Simulation summary

LDA predicts that Cu3Ni [Pm-3m, no. 221] has an electronic DOS in a window of about ±0.4 eV centered on the Fermi energy of 0.713 states/eV per atom. LDA gives In incorporated on the Ge sublattice (site 2 of 3) in Ge5Te6 [C2/m, no. 12] (1 in 15) an electronic DOS in a window of about ±0.4 eV centered on the Fermi energy of 0.439 states/eV per atom. PBEsol predicts that the neutral Co vacancy (next to 2 Co and 6 Fe) in Co4Fe3 [R3m, no. 160] (28-atom cell) has an electronic DOS in a window of about ±0.4 eV centered on the Fermi energy of 1.062 states/eV per atom, a spin polarisation in the vicinity of the Fermi level of -61.26 %, a total spin moment m_s of the cell of 56.59 μB and a largest atomic spin magnetic moment of 2.658 μB. HSE06 gives a neutral Sn antisite on the Cu site in SnCuAg2Te4 [I-42m, no. 121] (32-atom cell) an electronic DOS in a window of about ±0.4 eV centered on the Fermi energy of 0.204 states/eV per atom. PBEsol predicts that Ir incorporated on the Fe sublattice (next to 8 Fe) in Fe3Si [Fm-3m, no. 225] (1 in 24) has an electronic DOS in a window of about ±0.4 eV centered on the Fermi energy of 0.961 states/eV per atom, a spin polarisation in the vicinity of the Fermi level of 17.05 %, a total spin moment m_s of the cell of 35.35 μB and a largest atomic spin magnetic moment of 2.490 μB. HSE06 predicts that Re incorporated on the Cu sublattice in CuBa2O3 [Immm, no. 71] (1 in 5) has an electronic DOS in a window of about ±0.4 eV centered on the Fermi energy of 0.059 states/eV per atom, a spin polarisation in the vicinity of the Fermi level of 2.20 %, a total spin moment m_s of the cell of 1 μB and a largest atomic spin magnetic moment of 0.451 μB. r2SCAN gives the neutral Sc vacancy in Al4ScLa [C2/m, no. 12] (36-atom cell) an electronic DOS in a window of about ±0.4 eV centered on the Fermi energy of 0.518 states/eV per atom. PBEsol gives Pt2MnZr [P4/mmm, no. 123] an electronic DOS in a window of about ±0.4 eV centered on the Fermi energy of 0.594 states/eV per atom, a spin polarisation in the vicinity of the Fermi level of -64.98 % and a largest atomic spin magnetic moment of 3.029 μB.